| Compound | Symmetry | Theory | Volume [Å³/atom] |
|---|---|---|---|
| CaBi2O4 | R-3m | HSE06+D3 | 17.7 |
| GeIrS | P2_1/c | r²SCAN+rVV10 | 16.4 |
| LiCaMgAsTe | P3m1 | r2SCAN | 24.7 |
| ZnBeGe2N4 | I-4 | r2SCAN | 10.2 |
| In3Se2 | R-3m | r²SCAN+rVV10 | 26.4 |
| MgPtBe4 | F-43m | r2SCAN | 10.2 |
| Ca2CuZn2AsP2 | P6_3mc | r2SCAN | 19.2 |
| LiCa7Lu2BiS4F16 | I4mm | r²SCAN+rVV10 | 14.6 |